{"compound": "Mo at the Σ5 (310)[001] symmetric tilt grain boundary in bcc W", "system": "substituting for W, 3.15 solute atoms per nm²", "method": "r²SCAN + Landauer transport", "remark": "this method missed its lab check on pure metals' clean boundaries; may not be converged", "ΔRA relative to the clean boundary [fΩ m²]": -0.050, "RA [fΩ m²]": 1.09, "mean electron reflectance [%]": 48.6, "Landauer–Büttiker conductance per unit area [×10¹⁵ S/m²]": 0.4474}
{"compound": "W at the Σ17 (410)[001] symmetric-tilt GB of fcc Cu", "system": "substitutional solute on the Cu site, 3.79 atoms nm⁻²", "method": "PBEsol + Landauer transport", "remark": "the same calculation in r2SCAN missed its lab check on pure metals' clean boundaries; may not be converged", "ΔRA relative to the clean boundary [fΩ m²]": 0.643, "RA [fΩ m²]": 0.771, "mean electron reflectance [%]": 46.8, "Landauer–Büttiker conductance per unit area [×10¹⁵ S/m²]": 0.6064}